gas-phase reaction LaEt3 + H2O → LaEt2(OH) + C2H6 / CCSD(T)//PBE0-D3(BJ) (remark: not checked against measurements) / reaction enthalpy at 298 K: -188.8 kJ/mol
thermal ALD of CoSi2 on Si-terminated CoSi2(111) from Co(EtCp)2, then SiH3N(CH3)2, doses: 10 Pa for 2 s then 100 Pa for 10 s, with 5 s purges / a mean-field microkinetic model on optB88-vdW//rev-vdW-DF2 (worse than guessing on published processes) (remark: this model missed its lab check; growth from the precursor alone may be false; the model has no sink for the precursor's carbon, so any that stays limits growth; no growth of CoSi2, with solid C favoured; that may be false, as this functional puts deposition too far uphill; not yet steady) / net number of Co atoms deposited per unit area per cycle at 300 °C: 0.067 atoms/nm² / net number of Si atoms deposited per unit area per cycle at 300 °C: 0.14 atoms/nm²
2H-S<sub>2</sub>W in P6<sub>3</sub>/mmc, hexagonal, carbon-on-sulfur substitution, under the most favourable growth conditions for the dopant, Δμ_C = 0 eV and Δμ_S = -1.17 eV relative to the elemental phases / r²SCAN+rVV10 with HSE06 band edges (remark: not checked against measurements) / defect formation energy at the valence band maximum (q = 0): 2.62 eV / defect formation energy at the valence band maximum (q = -1): 3.27 eV / formation energy (E<sub>F</sub> = E<sub>g</sub>/2): 2.48 eV
(101) surface of α-cristobalite SiO<sub>2</sub> with a single-silanol density of 4.9 nm⁻², etch step (*O)2SiF2 + H2S(g) → (*O)SiF2(SH) + *OH (H2S breaking the Si-O back bond; once the site has reacted with 1 HF), in-plane cell area of 1.63 nm² / rev-vdW-DF2//r²SCAN+rVV10 (remark: r2SCAN+rVV10 missed its lab check on barriers; a higher saddle may lie on the way) / E<sub>a</sub> (from the adsorbed state): 1.66 eV / transition state energy E<sub>TS</sub> referenced to the free reactants: 1.17 eV / reverse barrier: 0.76 eV
the gas-phase dissociative ionization e⁻ + SiH2(iBu) → SiH2⁺ + iBu + 2 e⁻ / r²SCAN-D4//ωB97X-D3(BJ) (remark: not checked against measurements) / 0 K thermochemical threshold energy: 11.64 eV
amorphous In-Ga-Zn oxide (In:Ga:Zn = 3:2:1), O atom (bonded to 3 In and 1 Zn; 3.04 Å from the defect) at interstitial H (charge +1; as a hydroxyl; nearest metals In at 2.4 Å, In at 2.6 Å, Ga at 2.6 Å, Ga at 2.6 Å and Zn at 2.7 Å) / r2SCAN (remark: not checked against measurements; a learned potential made the glass; without the cell's charged background, about 0.2 eV higher per unit of positive charge; with the core hole its sign may differ) / O 1s XPS binding energy shift (initial-state approximation) referenced to the mean of all O sites in the defect-free film: -0.07 eV / change in the atom's initial-state O 1s binding energy on introducing the defect: 0.22 eV
amorphous In-Ga-Zn oxide (In:Ga:Zn = 1:1:2), In atom (neighbours O at 2.05, 2.15, 2.15, 2.26, 2.31 and 2.36 Å; nearest metal Zn at 3.02 Å; 5.19 Å from the defect) at an O vacancy (charge +1; the missing O was bonded to 1 In and 2 Zn; nearest metals Zn at 1.9 Å, In at 2.0 Å, Zn at 2.4 Å, Zn at 2.8 Å and In at 3.4 Å) / r2SCAN (remark: a learned potential made the glass; this form is never the stable one in HSE06) / integrated s spin density within the atom's PAW sphere: 0.005 electrons / on-site p spin magnetisation within the PAW radius: 0.002 electrons / atomic d spin population ρ<sub>d</sub> within the PAW radius: 0.001 electrons
the reaction CH2CNH* → CH2CN* + H* on Cu(111) / optB88-vdW//rev-vdW-DF2 (remark: not checked against measurements) / reaction energy for separately adsorbed reactants and products: -0.10 eV
a-InGaZnO<sub>4</sub> at a low density of 5.24 g/cm³, Ga atom (neighbours O at 1.82, 1.87, 1.88 and 1.89 Å; nearest metal Zn at 3.10 Å; 2.37 Å from the defect) at interstitial H (charge +1; as a hydroxyl; nearest metals Ga at 2.4 Å, Zn at 2.5 Å, Ga at 2.7 Å, Ga at 3.4 Å and Zn at 3.5 Å) / HSE06 ΔSCF on r²SCAN geometries (remark: not checked against measurements; a learned potential made the glass; without the cell's charged background, about 0.2 eV higher per unit of positive charge) / ΔBE(Ga 2p) relative to the Ga mean in the defect-free film: 0.26 eV
reaction CO* → C* + O* on Rh(111) precovered with 4.0 CHC per nm², A = 1.01 nm² / harmonic transition-state theory on rev-vdW-DF2 (remark: this method missed its lab check on clean surfaces' barriers; the surface itself rearranges; the layer rearranges into a lower form than its reference; the barrier may be too high, as the path starts above the reactants' lowest state; the layer rearranges into a higher form than its reference, and a lower one may exist) / log10 of the reverse rate constant in s⁻¹ at 300 °C, per site at unit coverages: -2.8
interstitial O in non-crystalline Ga<sub>2</sub>O<sub>3</sub>, E<sub>F</sub> = E<sub>c</sub>, μ = ½E(O<sub>2</sub>), O_a–O_b peroxo species when q = 0, r(O_a–Ga) = 1.95, 1.97 Å, r(O_b–Ga) = 1.91, 2.03 Å / HISS (remark: a learned potential made the glass; not checked against measurements, and a related check on crystals missed; a single hole may be bound too weakly; one site in one model) / formation energy of the defect in the -1 charge state: -0.71 eV
pristine Ru(0001), reaction [C2H5O]* + Hf(MeCp)2Me(OMe) → Me* + [C2H5O]Hf(MeCp)2(OMe) (Hf(MeCp)2Me(OMe) = methoxo(methyl)bis(methylcyclopentadienyl)hafnium) at a full inhibitor layer of ethanol (bound by EtOH → C2H5O* + ½ H2; 5.7 per nm²), supercell area of 1.57 nm² / optB88-vdW//r²SCAN+rVV10 (remark: not checked against measurements) / reaction energy before product desorption, relative to the separated reactants: -0.54 eV
a-In–Ga–Zn–O with cation ratio In:Ga:Zn = 5:1:3, O atom (neighbours Ga at 1.81 Å (which has 4 O), Zn at 1.94 Å (4 O), In at 2.27 Å (5 O); 2.98 Å from the defect) at an O vacancy (charge +1; the missing O was bonded to 4 In; nearest metals In at 2.0 Å, In at 2.0 Å, In at 2.3 Å, In at 3.6 Å and In at 3.7 Å) / HSE06 on r²SCAN geometries (remark: a learned potential made the glass; it may ionize in a larger cell; this form is never the stable one in HSE06) / integrated s spin density within the atom's PAW sphere: 0.006 electrons / on-site p spin magnetisation within the PAW radius: 0.042 electrons
a-HfO<sub>2</sub> slab with 6.7 surface OH per nm², reaction FC6H4NH2 → FC6H4NH2* (which only swaps a proton with the surface), supercell area of 1.19 nm² / rev-vdW-DF2//r²SCAN+rVV10 (remark: not checked against measurements; one patch of a glass that a learned potential made; other bonds change too; the step only swaps a proton, and leaves the molecule whole) / reaction energy before product desorption, relative to the separated reactants: -1.17 eV
Si (Fd-3m) with B on 0.781% of the Si sites (3.9×10²⁰ cm⁻³), periodic array of neutral dopants, at the undoped r2SCAN lattice, no spin-orbit coupling / LAK on r²SCAN geometries (remark: not checked against measurements) / energy shift of the top of the valence band on doping, with the cores of the host atoms lined up: 0.048 eV / spectral weight P<sub>Km</sub>(k) of the valence band edge state: 99 % / B-projected weight of the valence-band edge: 1.4 % / host-core-aligned shift of the conduction band minimum (CBM) with doping: 0.037 eV / CBM spectral weight: 100 % / B character at the bottom of the conduction band: 0.3 %
NH<sub>2</sub>/NH-terminated β-Si<sub>3</sub>N<sub>4</sub>(0001) (6.0 NH<sub>2</sub>/nm², 6.0 NH/nm²), etch step (*N)2SnF2 + HCl(g) → (*N)SnClF2 + *NH (HCl breaking the Sn-N back bond; once the site has reacted with 1 HF; Sn in place of the reacting Si atom; the site also has a dative bond to *NH2), in-plane cell area of 1.50 nm² / transition-state theory on HSE06-D3(BJ)//r²SCAN+rVV10 with a ωB97M-V cluster correction (remark: r2SCAN+rVV10 missed its lab check on barriers; a higher saddle may lie on the way) / base-10 logarithm of the reaction rate in s⁻¹ per unoccupied site, starting from the gaseous reactant at 1 Torr and 250 °C: -17.6 / base-10 logarithm of the reaction rate in s⁻¹ per unoccupied site, starting from the gaseous reactant at 1 Torr and 600 °C: -9.8
amorphous Al2O3 with 7.2 F per nm², surface Al atom (bonded to F and 3 O, and to N of the adsorbate; 1.6 Å below the adsorbate-free surface's top heavy atom) beside intact adsorbed SiH(NMe2)3, coverage 0.90 per nm² / r²SCAN+rVV10 (remark: one small patch, and a learned potential made the glass; the surface is metastable, as it has a lower form) / interatomic distance between bonded Al and F atoms: 1.83 angstrom / shortest Al-O bond distance: 1.83 angstrom / maximum bond distance r<sub>max</sub>(Al–O): 1.94 angstrom / bond length between surface Al and adsorbate N: 2.02 angstrom
gaseous c-C4H2F6, name: 1,1,2,2,3,3-hexafluorocyclobutane / ωB97M-V//ωB97X-D3(BJ) (remark: the ion is at best metastable) / weight of C 2p AOs in the MO of the attached electron (strongly stretched anion): 48 % / weight of F 2p AOs in the MO of the attached electron (strongly stretched anion): 38 % / share of the extra electron's orbital in the much stretched anion that lies outside the free atoms' occupied shells: 6 % / root-mean-square radius of the extra electron's orbital in the much stretched anion: 1.6 Å
wurtzite AlN doped with 8.33% Sb on the cation sites, no applied stress, one SQS realization with cell contents Al<sub>44</sub>Sb<sub>4</sub>N<sub>48</sub>, uniformly poled (one domain) / r²SCAN+rVV10 (remark: this method missed its lab check) / d33 piezoelectric coefficient: 3.3 pm/V / d31 piezoelectric coefficient: -1.7 pm/V / d15 piezoelectric coefficient: -1.2 pm/V / substrate-clamped piezoelectric response d33,f along c: 2.32 pm/V
rock-salt MgO, technetium-on-magnesium substitution, ground-state structure at each charge state q / DD-r²SCAN (remark: the supercell may bias an open shell's anisotropy; not checked against measurements) / diagonal component of the isotropic elastic dipole tensor, P<sub>11</sub> = P<sub>22</sub> = P<sub>33</sub> (charge state +2, E<sub>F</sub> at VBM, positive for lattice expansion): 5.8 eV
single Na adatom on a free-standing pristine 1T-TiS<sub>2</sub> monolayer / r²SCAN+rVV10 (remark: not checked against measurements) / penetration barrier through the sheet from the landing site: 4.49 eV
SiI<sub>3</sub>OC(CH<sub>3</sub>)(CHC(CH<sub>3</sub>)(O)) surface species on (011)-oriented, Si-terminated IrSi (axes chosen so that b < a < c) / rev-vdW-DF2 (remark: a lower, chelated state may have been missed) / shortest interfacial O–Si bond, adsorbate O to surface Si: 1.70 angstrom / shortest interfacial C–Si bond, adsorbate C to surface Si: 1.97 angstrom / shortest interfacial I–Si bond, adsorbate I to surface Si: 2.91 angstrom / shortest interfacial I–Ir bond, adsorbate I to surface Ir: 2.85 angstrom / largest C-C bond length inside the adsorbate: 1.52 angstrom / maximum C–O bond distance in the adsorbate: 1.46 angstrom
an O vacancy in a stack of amorphous ZrO2 between Pt(111) electrodes, 2.1 Å from the electrode's outer plane at interface 1, at a site bonded to 1 Pt + 3 Zr, 9.9×10¹³ per cm² / PBEsol (remark: one site in one model) / electron transfer to the electrode from the defect (QTAIM/Bader), number of electrons: 0.82
tetragonal P42/nmc Hf<sub>0.25</sub>Zr<sub>0.75</sub>O<sub>2</sub> with Ce substituting 6.25% of the cations, fully relaxed Zr<sub>23</sub>Hf<sub>7</sub>Ce<sub>2</sub>O<sub>64</sub> supercell, one special quasi-random structure / HSE06 on r²SCAN+rVV10 geometries (remark: the same calculation in r2SCAN+rVV10 missed its lab check) / energy relative to the polar orthorhombic Pca2_1 phase: 31.9 meV per formula unit